[DD-r2SCANH] Mo2SSe3 (Pmn21): calculated band gap = 1.31 eV
[HSE06] Sc2AlN3 (No. 139): calculated band gap = 1.31 eV
[PBEsol] InGaAl2O6(001) slab (No. 15), 7.8 Å film: calculated band gap = 1.31 eV
[BEEF-vdW] MgMnSi(100) slab (No. 129), 5.7 Å film: calculated band gap = 0.00 eV